Computed values

- amorphous-phase InGaZnO4, O atom (neighbours Ga at 1.83 Å (which has 4 O), Ga at 1.85 Å (3 O), Zn at 2.09 Å (5 O); 3.67 Å from the defect) at an O vacancy (charge +1; the missing O was bonded to 1 In and 3 Ga; nearest metals Ga at 2.0 Å, Ga at 2.3 Å, Ga at 2.4 Å, In at 2.5 Å and Ga at 3.7 Å): HSE06 on r2SCAN geometries (remark: a learned potential made the glass; it may ionize in a larger cell; this form is never the stable one in HSE06) s-like net spin within the atom's PAW radius 0.006 electrons, atomic p spin population (PAW sphere) 0.041 electrons
- Mo(110) with half a monolayer of O adsorbed at three-fold hollows in a (2×1) pattern, surface Mo atom (bonded to H, O and 10 Mo; 1.2 Å below the adsorbate-free surface's top heavy atom) beside reacted B2H6 (split into B2H5 (on Mo and O) and H (on Mo)), coverage 0.89 per nm²: r2SCAN+rVV10 (remark: other products may be lower) d(Mo–H) 1.94 Å, d(Mo–O) 2.17 Å, shortest Mo–Mo bond length 2.57 Å, longest Mo-Mo bond distance 3.24 Å